DFT results

* W₂VCr₂N₅ (space group No. 160): DFT-r2SCAN (remark: doubtful) net magnetic moment μ 0.37 μB/atom
* Mg₅CrNi₂O₈ (space group No. 123): DFT-PBEsol Debye temperature from elastic constants 699.6 K
* Al₃BAs₃Sb (space group No. 38): DFT-PBEsol hole effective mass (harmonic mean over directions) 0.222 m_e
* double perovskite LiLa₂TaO₆, under 6 GPa: r²SCAN+D3(BJ)-ATM (remark: doubtful) hole effective mass (harmonic mean over directions) 1.422 m_e
* Cu2CdGeTe4 (space group P1): DFT-r2SCAN mass density 5.892 g cm⁻³, mean NN distance 2.593 Å, unit-cell edge length a 7.467 Å, lattice constant b 7.522 Å, unit-cell edge length c 8.719 Å [lab value: Cu2CdGeTe4 (tetragonal, I-42m): density 6.05 g/cm³]
* WMo (space group Cmme): DFT-r2SCAN V/N 15.8 A^3/atom
* PbCu₂SiTe₄ (space group No. 23): DFT-r2SCAN mass density 6.315 g cm⁻³, mean NN distance 2.614 Å, unit-cell edge length a 7.021 Å, lattice constant b 7.803 Å, unit-cell edge length c 8.378 Å, average nearest-neighbor distance at the 8-coordinate Pb site 3.467 Å
* ZrMoN₂ (space group No. 123): AM05 DOS near E_F (about ±0.2 eV) 0.635 states/eV per atom
* Si2H6Zn (space group P21/c): r²SCAN+D3(BJ) calculated band gap 2.79 eV
* In₇As₃Sb₄ (space group No. 146): PET-MAD-S 1.6 (machine-learned potential) V/N 32.0 A^3/atom
* BaPd₂AsSb (space group No. 139): DFT-r2SCAN DOS near E_F (about ±0.2 eV) 0.396 states/eV per atom
* tin dioxide (space group No. 227), -3.6% axial strain along [110] at fixed cross-section: rigid-ion Morse (force field) E(ε) − E(0) 12.11 meV/atom, uniaxial tensile stress (negative in compression) -7.348 GPa